Formula; System; Theory; Remark; Result
amorphous Ga-Zn mixed oxide with a molar Ga-to-Zn ratio of 2:1; "Ga atom (with a share of the trapped electrons; neighbours O at 1.94, 1.94 and 2.23 Å; H at 1.76 Å; nearest metal Ga at 2.50 Å; 1.74 Å from the defect) at an O vacancy holding one H (charge -1; as H on metal; the missing O was bonded to 2 Ga and 2 Zn; nearest metals Ga at 1.1 Å, Ga at 1.7 Å, Zn at 2.5 Å, Ga at 3.2 Å and Zn at 3.4 Å)"; HSE06 on r²SCAN geometries; "such values missed their lab check; a learned potential made the glass; metals trap two of the electrons, and in HSE06 such forms are almost never as stable as charge +1; includes a lasting rearrangement of the glass; the sign means little, as η is near 1"; "gallium-71 quadrupolar coupling C_Q -18.3 MHz; ηQ 0.90"
low-density amorphous InGaZnO4 (5.53 g/cm³); "Ga atom (bonded to 4 O; to 5 O without the defect; 3.81 Å from the defect) at an O vacancy holding one H (charge -1; as H on metal; the missing O was bonded to 1 In and 2 Ga; nearest metals Ga at 1.6 Å, In at 2.3 Å, Ga at 2.6 Å, Zn at 3.5 Å and Ga at 3.5 Å)"; HSE06 on r²SCAN geometries; "such values missed their lab check; a learned potential made the glass; metals trap two of the electrons, and in HSE06 such forms are almost never as stable as charge +1; includes a lasting rearrangement of the glass"; gallium-71 quadrupolar coupling C_Q -17.4 MHz